Computed values

| compound | symmetry | case | method | remark | result |
|---|---|---|---|---|---|
| gaseous YH(OiPr)2 | - | name: hydridodiisopropoxoyttrium | binary-encounter-Bethe (BEB) theory on Hartree-Fock orbitals with an ωB97M-V threshold | not checked against measurements | maximum total electron-impact ionization cross section 23.2 Å²; incident electron energy at maximum ionization cross section 78 eV |
| In-Ga-Zn oxide (amorphous, 1:3:2 metal atomic ratio) | - | O atom (bonded to 2 Ga and 1 Zn; 2.04 Å from the defect) at interstitial H (charge +1; as a hydroxyl; nearest metals Ga at 2.3 Å, Ga at 2.4 Å, Zn at 2.5 Å, Zn at 2.9 Å and Ga at 3.1 Å) | r2SCAN | such values missed their lab check; a learned potential made the glass; includes a lasting rearrangement of the glass | C_Q(¹⁷O) 4.70 MHz; quadrupole asymmetry parameter η 0.42 |
| the reaction Si3H8* → SiH3SiH2SiH2* + H* on Co/Si-terminated CoSi(100) precovered with 8.5 Cl per nm² | - | 1.17 nm² cell | harmonic transition-state theory on r2SCAN+rVV10//rev-vdW-DF2 | the same calculation in rev-vdW-DF2 missed its lab check on clean surfaces' barriers; the surface itself rearranges; it may split as it lands; the layer rearranges into a higher form than its reference, and a lower one may exist; the slab's lower magnetic state isn't used | log10 of the rate constant of the forward reaction in s⁻¹ at 200 °C 2.4; log10 of the rate constant of the forward reaction in s⁻¹ at 300 °C 4.0; log10 of the rate constant of the forward reaction in s⁻¹ at 400 °C 5.1 |
| bare Pt(111) surface | - | ordered monolayer of the alkyne C8H6 (R-C≡CH → RCC* + ½ H2, R = phenyl), packing density 4.28 molecules/nm², 2 per supercell | rev-vdW-DF2 | this kind of calculation missed its lab check | molecular layer thickness, taken as the vertical distance from the uncoated surface's top atom to the layer's top atom, H not counted 5.9 Å |
| (0001) face of hexagonal La₂O₃, initially bare, after each of 0.8 O per nm² is replaced by 2 Br | - | surface area of 1.20 nm² per cell | HSE06//r2SCAN+rVV10 | - | vacuum-level shift ΔE_vac from the unmodified surface, with the slab-interior potential as reference 0.82 eV |
| ZnS | F4̄3m | Zn-site Sc at the (111) ISF, defect charge of +1 | r2SCAN | not checked against measurements | dopant segregation energy at the site closest to the fault plane, taken from the side of the polar fault with the lower dopant energy, negative values meaning segregation is favored -0.051 eV |
| hmds⁺ (rearranged) + SeH + 2 e⁻ dissociative-ionization channel of e⁻ + SeH(hmds) in the gas phase | - | hmds: bis(trimethylsilyl)amido | PBE0-D3(BJ)//ωB97X-D3(BJ) | not checked against measurements | thermodynamic threshold (T = 0 K) 8.13 eV |
| amorphous HfO2 on monolayer WSe2 | - | W atom (bonded to 5 Se at 2.48 to 2.53 Å and 1 W at 3.14 Å; 2.6 Å from the defect's centre; 3.1 Å into the monolayer WSe2 from the other interface) at a Se vacancy (charge -2; 1.6 Å into the monolayer WSe2 from the interface) in a stack | HSE06 on HSE06+D3(BJ) geometries | one small model of the interface | net charge on W from ground-state IAO population analysis 0.20 e |
| free-standing 2H-WS₂ monolayer with an adsorbed Ga atom | - | - | HSE06 | depends on the cell's size; not checked against measurements | binding energy of the free neutral atom to the sheet (positive if bound) 0.68 eV |
| AlTi₂N | P6₃/mmc | MAX structure, stretched along [21̄1̄0] with every other stress component held at zero | RPBE | not checked against measurements; in r2SCAN an instability sets in before the peak | engineering tensile strain at peak stress 25 % |
| ScCl₂I + HI → ScClI₂ + HCl (gas-phase protonolysis) | - | - | PBE0-D3(BJ)//ωB97X-D3(BJ) | the same calculation in ωB97M-V missed its lab check on transition metals' reaction enthalpies | heat of reaction ΔH at 298 K 8.6 kJ mol⁻¹ |
| 2×1-reconstructed (100) face of silicon with one hydrogen atom chemisorbed on every dimer atom | - | band of the symmetric N-C stretch of CH3 bonded to N (mixed with the rock of CH3 bonded to N; one mode per cell) at the reacting site after the step Si-H* + Mo(NtBu)2(NMe2)2 → Si-Mo(NtBu)2(NMe2)* + HNMe2, in-plane cell area of 1.2 nm² | r2SCAN+rVV10 | the product may have lower forms | mean bond distance of the stretching bonds 1.454 Å; Cartesian spring constant between the bonded atoms along the internuclear axis 19.3 eV/Å²; band composition (share of the assigned motion) 70 % |
| adsorbed N(CH₃)₂ on the Al-terminated γ-phase TiAl(110) slab with a preadsorbed C coverage of 8.8 nm⁻² | - | in-plane cell area 1.37 nm² | RPBE//rev-vdW-DF2 | the same calculation in rev-vdW-DF2 missed its lab check on clean surfaces; the surface itself rearranges; the layer rearranges into a lower form than its reference; an adsorbed state may be short-lived; may include a further rebuilding of the surface; the layer is metastable | ΔEf (vs. CH₄(g), NH₃(g), H₂(g)) 1.08 eV; shift in adsorption energy vs. the clean surface (positive if weaker) -0.89 eV |
| AlAs:Te (F-43m, N_Te = 6.8×10²⁰ cm⁻³, 3.12% of As sites) | - | neutral dopants on a regular lattice, r2SCAN cell of the dopant-free crystal, SOC off | LAK on r2SCAN geometries | not checked against measurements | dopant scattering strength for electrons 0.00 eV from the band edge at scattering vector 1.11 Å⁻¹, as rms matrix element times cell volume 71 eV Å³ |
| (1̄11) face of monoclinic-phase HfO₂ hydroxylated to 2.3 terminal and 2.3 bridging OH nm⁻² with 2.3 coadsorbed H₂O nm⁻² | - | N atom (bonded to 2 C and Hf; N-C 1.45 Å, N-Hf 2.07 Å; one of 2 alike) of intact adsorbed Hf(NMe2)4, coverage = 0.76/nm2 | r2SCAN ΔSCF on r2SCAN+rVV10 geometries | not checked against measurements; at best metastable, as a reacted form is lower; a bond of the surface opens | N 1s XPS peak shift in binding energy, with N bonded to 2 C and one Hf in vapor-phase Hf(NMe2)4 set to zero -0.80 eV; initial-state (IS) shift of the N 1s core-electron binding energy from that of N attached to 2 C and Hf in gaseous Hf[N(CH₃)₂]₄ 0.09 eV; final-state contribution to the N 1s binding energy shift relative to N bonded to 2 C and Hf in gas-phase Hf(NMe2)4 -0.89 eV |
| surface reaction HCOOH* → HCO* + OH* on Mo(110) precovered with 2.3 (Cp)/nm² | - | in-plane cell area 1.75 nm² | rev-vdW-DF2 | - | transition-state C–O bond length for the bond being broken 1.87 Å; magnitude of the imaginary frequency at the transition state in the rigid-slab approximation 380 cm-1; net Bader charge on the adsorbate in the activated complex -1.20 e; ΔZPE‡ (forward) -0.06 eV |
| polar orthorhombic (Pca21) HfO₂ with Sr on 6.25% of the cation sites and W on 6.25% of the cation sites | - | zero pressure, one Hf₂₈Sr₂W₂O₆₄ SQS | r2SCAN | not checked against measurements | isotropic aggregate bulk modulus, (KV + KR)/2 187 GPa; Hill shear modulus, GH 101 GPa |
| In₂O₃ with an amorphous structure | - | O atom (bonded to 4 In at 2.14 to 2.48 Å), sample 7, generated by quenching, no defect introduced | HSE06 on r2SCAN geometries | such values missed their lab check; a learned potential made the glass | C_Q(¹⁷O) 5.68 MHz |
| monoclinic ZrO₂ | P2₁/c | palladium substitutional on zirconium (Pd_Zr), total magnetic moment 1 μB for q = -1 and 0 μB for q = -2, metastable configuration at q = -1 | HSE06 | such values missed their lab check | lattice relaxation energy in charge state -1, starting from the relaxed structure of charge state -2 0.91 eV; Huang–Rhys S of the final charge state -1 after a vertical transition at the geometry of charge state -2 39; effective vibrational energy ħΩ of the charge -1 state along the -1/-2 configuration coordinate 18 meV; lattice relaxation energy in charge state -2, starting from the relaxed structure of charge state -1 1.43 eV; Huang–Rhys S of the final charge state -2 after a vertical transition at the geometry of charge state -1 53; effective vibrational energy ħΩ of the charge -2 state along the -1/-2 configuration coordinate 23 meV |
| F-precovered Ru(0001) (11.8 F per nm²) with adsorbed CHOH | - | in-plane cell area 1.02 nm² | RPBE//rev-vdW-DF2 | the same calculation in rev-vdW-DF2 missed its lab check on clean surfaces; an adsorbed state may be short-lived | shift in adsorption energy vs. the clean surface (positive if weaker) 0.37 eV |
| hydroxylated α-cristobalite SiO₂(101) (4.9 OH/nm², single silanols) | - | etch step (*O)SiF3 + HCl(g) + NH3(g) → *OH + NH3(g) + SiClF3(g) (HCl breaking the last Si-O back bond, with NH3 as the proton's relay; once the site has reacted with 2 HF), simulation cell of 1.63 nm² | HSE06-D3(BJ)//r2SCAN+rVV10 | not checked against measurements; a proton is already shared or passed in the adsorbed state | simultaneous adsorption energy of both reactant molecules (below zero when bound) -1.98 eV |
| gaseous InMe(OH2) | - | name: aqua(methyl)indium | G0W0@ωB97X-D3(BJ)//ωB97X-D3(BJ) | not checked against measurements | EB of occupied level 8 (numbered from the HOMO, degenerate levels grouped) 20.9 eV; EB of occupied level 9 (numbered from the HOMO, degenerate levels grouped) 23.3 eV; EB of occupied level 10 (numbered from the HOMO, degenerate levels grouped) 23.4 eV; EB of occupied level 11 (numbered from the HOMO, degenerate levels grouped) 33.1 eV |
| amorphous indium zinc oxide with an atomic In:Zn ratio of 1:5 | - | O atom (bonded to 4 Zn; 3.68 Å from the defect) at interstitial H (charge +1; as a hydroxyl; nearest metals In at 2.5 Å, Zn at 2.5 Å, Zn at 2.6 Å, Zn at 2.8 Å and Zn at 2.8 Å) | r2SCAN | such values missed their lab check; a learned potential made the glass; includes a lasting rearrangement of the glass | C_Q(¹⁷O) 3.37 MHz; quadrupole asymmetry parameter η 0.54 |
| tetragonal (P42/nmc) ZrO₂ co-doped with 6.25 at.% Ge and 6.25 at.% Ti (cation basis) | - | zero pressure, one Zr₂₈Ge₂Ti₂O₆₄ SQS | HSE06 | the same calculation in r2SCAN+rVV10 missed its lab check; the tetragonal cell is distorted, and is tetragonal only on average | tr(ε^S)/3 (static, relative) 39.0; smallest eigenvalue of the static εr tensor at zero strain change 18.4; intermediate principal clamped static permittivity ε^S 47.5; largest principal low-frequency dielectric constant, clamped (fixed strain) 51.1 |